Task: estimate the GGA-PBEsol result for the (110) surface plane of tetragonal CrRh (space group P4/mmm) (film thickness 7.4 Å) (remark: doubtful: the reference from which the result counts may be unsound).
Answer: E_surf 3.02 J/m²

Task: estimate the r2SCAN meta-GGA result for cubic Na6TeSeH2 (space group Fm-3m).
Answer: average electron effective mass 0.32 mₑ

Q: What does GGA-PBEsol give for a neutral hafnium-site vacancy (next to 4 C and 2 N) in orthorhombic Hf2Ta2C3N (space group Pmmm) (vs. pure elements, 32 atoms/cell)?
A: The energy of formation is 5.82 eV.

Q: What does GGA-PBEsol give for tetragonal AlPt5P (space group P4/mmm)?
A: The atomic volume is 14.8 Å^3/atom.

Task: estimate the r2SCAN meta-GGA result for Pt4Ag (space group I4/m).
Answer: formation energy from the elements 0.02 eV/atom

Q: What does r2SCAN+rVV10 give for a sheet of ZnTeMoO6 (space group P21212) (2 layers)?
A: The ionization potential is 8.13 eV.

Task: estimate the rigid-ion Morse (force field) result for MgGe2O5 (space group Pbam).
Answer: atomic volume 10.4 Å^3/atom

Task: estimate the r2SCAN+D3(BJ) result for monoclinic Zr2TaSnSe8 (space group Pm).
Answer: lattice parameter a 9.027 Å, lattice constant b 3.708 Å, c lattice constant 9.033 Å, crystal density 6.132 g/cc, average nearest-neighbour interatomic distance 2.639 Å and conventional unit cell angle β 93.82 deg

Task: estimate the PET-MAD-S 1.6 (machine-learned potential) result for CdSnSb2 (space group I-42d).
Answer: atomic volume 34.9 Å^3/atom

Task: estimate the r2SCAN meta-GGA result for lanthanum on the gadolinium site (18-fold site) in hexagonal Gd2Ni12As7 (space group P-6) (substituted fraction x = 1/4).
Answer: energy of substitution 0.11 eV

Task: estimate the r2SCAN+D3(BJ)+SOC result for the (10-10) surface plane of trigonal HgBi2 (space group P-3m1) (film thickness 7.8 Å).
Answer: work function Φ 4.01 eV

Q: What does N12 give for phosphorus on the nitrogen site (site 1 of 6) in trigonal YSc3In2N6 (space group P3m1) (substituted fraction x = 1/24) (remark: doubtful: it includes the strain energy of another functional's geometry)?
A: The energy of substitution is 2.00 eV.

Task: estimate the HSE06 hybrid DFT result for a (11-20) film of BaGeAs (about 9 Å thick, with P for the outermost As).
Answer: work function Φ 3.10 eV

Task: estimate the HSE03 result for the (11-20) surface plane of trigonal CoAuAgSn2 (space group P3m1) (film thickness 4.3 Å).
Answer: calculated band gap 0.00 eV

Q: What does optPBE-vdW give for Ga3Al3N4P2 (space group P3m1)?
A: The DOS within ~0.4 eV of EF is 0.056 states/eV per atom.

Q: What does r2SCAN meta-GGA give for cadmium on the tin site in rutile SnO2 (substituted fraction x = 1/8) (remark: doubtful: the moment doesn't fit the electron count, so bands are partly filled on this k-mesh)?
A: The M_tot per cell is 1.876 μB and the maximum site-projected spin moment is 0.239 μB.